Calculated properties

According to PBEsol, Fr₄Mg₂Se₃S (Cm, #8) has a volume of 36.6 Å3/atom. According to vdW-DF3-opt1, a two-dimensional (2D) nanosheet of Ni₅AlSe₂ (I4/mmm, #139) (2 layers) has a cleavage energy of 0.38 J/m². At the LDA level, the (101) surface plane of SnTe₃ (P4/nmm, #129) (8.3 Å film) (remark: doubtful: it includes the strain energy of another functional's geometry) shows an E_surf of 0.42 J/m². At the PBEsol level, a neutral native rhodium interstitial in Mg₂RhAl₄Ge₂ (C2/m, #12) (36-atom cell) shows a largest displacement magnitude among host-lattice atoms of 0.103 angstrom. According to LDA, a slab model of the (110) surface of RbK₄F₅ (about 11 Å thick ({321} on the underlying cubic axes)) has an electron affinity (EA) of 1.30 eV. At the LDA level, a (101) film of ScTa2Ga4 (about 13 Å thick (on the ordered crystal's own axes), with In for the outermost Ga) shows a vacuum work function of 4.59 eV. At the PET-OMat-S (machine-learned potential) level, a neutral tantalum vacancy in Hf₂TiTaN (P4/mmm, #123) (40-atom cell, from the pure elements) shows an E_f of 1.35 eV. At the HSE06 level, a carbon dopant on a nitrogen site (site 1 of 3) in Y₂Sc₃InN₆ (C2, #5) (1 in 18) shows a computed energy gap between occupied and unoccupied states of 0.000 eV. According to PBEsol, a neutral Pt-on-Cu antisite in NbPt5Cu2 (C2/m) (32-atom cell) (remark: doubtful: it relaxed to a cell whose proportions differ from the given one's by over 8%) has a density of states within about 0.4 eV of the Fermi energy of 0.655 states/eV per atom. According to SG4, BiSbSe₃ (Pmn2₁, #31) has an electron effective mass m* of 0.32 mₑ. At the SevenNet-l3i5 (machine-learned potential) level, a silver dopant on a nickel site in MgNi₂ (Fd-3m, #227) (1 in 16) shows a ΔE_sub of 0.74 eV. According to HSE06, the (110) surface of Ag4Al (I4/m) (9.0 Å film) (remark: doubtful) has a vacuum work function of 3.95 eV. At the PET-MAD-S 1.6 (machine-learned potential) level, Al₅N₃As₂ (C2, #5) shows a formation energy per atom of -0.93 eV/atom. At the r²SCAN level, Y₃MnAl₃Ge₂ (P-62m, #189) (remark: not the ground state) shows a volume of 19.7 Å3/atom. At the r²SCAN level, Sn substituting for Al (next to 2 P and 2 Sb) in Al3PAsSb (C2221) (1 in 12) shows a cell parameter a of 5.815 angstrom, a b-axis length of 17.34 angstrom, a lattice parameter c of 5.829 angstrom, a mean distance between the dopant and its 4 nearest neighbours of 2.717 angstrom and a volume change per atom of 2.025 %. According to mBEEF, the neutral fluorine interstitial in SrRhO₆I (P312, #149) (27-atom cell) has a total spin magnetic moment of the cell of 1 μ_B and a maximum local spin moment of 0.215 μ_B. According to PBEsol, Y₂TaBiO₈ (I-4m2, #119) has an enthalpy of mixing ΔH_mix from the I41/amd end members YBiO₄ and YTaO₄ of 9.583 meV per atom. At the r²SCAN level, a neutral tellurium vacancy (site 2 of 2) in Hf₃Se₄Te₂ (P3m1, #156) (36-atom cell, from the pure elements) (remark: doubtful: it includes the strain energy of another functional's geometry) shows an E_f of 3.19 eV. According to r²SCAN, a neutral iron vacancy (site 4 of 4) in Fe₇Co (R-3m, #166) (32-atom cell) has a density of states within about 0.4 eV of the Fermi energy of 0.586 states/eV per atom, a spin polarization near EF of -54.95 %, a total spin magnetic moment of the cell of 79.59 μ_B and a maximum local spin moment of 2.998 μ_B. According to r²SCAN, Nb₄Pd₇Pt₅ (Cm, #8) has a density of states within about 0.4 eV of the Fermi energy of 0.509 states/eV per atom and an enthalpy of mixing ΔH_mix from the Pmmn end members NbPt₃ and NbPd₃ of -36.24 meV per atom. According to PBEsol+DMFT, L12 MnNi3 (Pm-3m) has a largest lasting magnetic moment of any d shell in the paramagnetic regime of 3.441 μ_B and a highest instantaneous on-site magnetic moment of the d electrons of 3.621 μ_B. At the r²SCAN level, Cu₄SnPb₇ (P-43m, #215) (remark: doubtful) shows a density of states within about 0.4 eV of the Fermi energy of 0.569 states/eV per atom. At the optB88-vdW level, the (110) surface plane of Hf₂VC₃ (I4/mmm, #139) (9.0 Å film) shows a density of states within about 0.2 eV of the Fermi energy of 0.304 states/eV per atom. According to r²SCAN, neutral cobalt on the aluminum site (11-fold site) in NbCoAl₅ (P4/mmm, #123) (28-atom cell, from the pure elements) (remark: doubtful) has an E_f of 0.20 eV.